DFT results

- P2PtRb2 (Cmcm, No. 63), at the lattice parameters of Cs2PtP2: DFT-LDA calculated lowest direct bandgap 0.568 eV
- B5N3PAs (Imm2), at 8 GPa: GW (G0W0 from HSE06) calculated lowest direct bandgap 1.512 eV
- Ba4OP2 (Cmce, No. 64), -0.5% (001) biaxial strain: hybrid DFT (HSE06) calculated lowest direct bandgap 1.639 eV, energy difference ΔE with respect to the unstrained lattice 0.298 meV/atom, average of the two in-plane principal stresses (tension taken as positive) -0.307 GPa
- Cu3Se3TeV (R3m, No. 160): vdW-DF-C09 calculated lowest direct bandgap 1.143 eV
- CsRbSb2Zn2 (P-3m1, No. 164): PBEsol+D3(BJ) calculated lowest direct bandgap 0.692 eV
- InGa6As5Sb2 (Imm2), at 4.5 GPa: hybrid DFT (HSE06) calculated lowest direct bandgap 0.940 eV
- CdIn4P4S (R3m, No. 160): DFT-LDA calculated lowest direct bandgap 0.302 eV
- CsNaS (P42/mmc, No. 131): hybrid DFT (HSE06) calculated lowest direct bandgap 2.345 eV